| Crystal | Space group | Functional | Remark | Mixing enthalpy with respect to Fm-3m TaC and Fm-3m ZrC [meV per atom] |
|---|---|---|---|---|
| ZrTaC2 | #123 | revTPSS | doubtful: it includes the strain energy of another functional's geometry | 0.335 |